InGaZnO4 (amorphous, 6.9 surface OH per nm²), surface O atom (bonded to Ga and In, and to Sn of the adsorbate; 0.3 Å below the adsorbate-free surface's top heavy atom) beside the adsorbed product of the step O-Sn(NMe2)3* + H2O → O-Sn(NMe2)2(OH)* + HNMe2 (earlier: Sn(NMe2)4 binds at O-H and loses NMe2 as HNMe2), coverage 0.86 per nm² by r2SCAN+rVV10 (remark: one small patch, and a learned potential made the glass; the surface is metastable, as it has a lower form; the product may have lower forms) → O–Ga bond length 1.88 Å, O–In bond length 2.04 Å, bond length between surface O and adsorbate Sn 2.15 Å